Computed values

Si3CGe2 (space group P3m1), (11-20) surface, 9.1 Å film by PET-MAD-S 1.6 (machine-learned potential) → surface energy 0.72 J/m2
(110)-oriented NiPtRu2 surface (space group #99), 5.7 Å thick film by MACE-MPA-0 (machine-learned potential) → surface energy 2.45 J/m2
NaMgF3 (space group Pnma), (100) surface, 11.0 Å film by SevenNet-l3i5 (machine-learned potential) → surface energy 0.61 J/m2
(110)-oriented fluorite-type Al2Pt surface (space group #225), 4.2 Å thick film by rSCAN (remark: doubtful: it includes the strain energy of another functional's geometry) → surface energy 1.49 J/m2
(001)-oriented MnTe2 surface (space group #227), 5.5 Å thick film by PET-OMat-S (machine-learned potential) → surface energy 0.28 J/m2
YScN2 (space group P4/mmm), (110) surface, 9.4 Å film by PET-MAD-S 1.6 (machine-learned potential) → surface energy 1.08 J/m2
(001)-oriented α-PbO2-type SnO2 surface (space group #60), 7.9 Å thick film by PBEsol → surface energy 1.59 J/m2
(11-20)-oriented TiS surface (space group #187), 8.2 Å thick film by SevenNet-0 (machine-learned potential) → surface energy 1.04 J/m2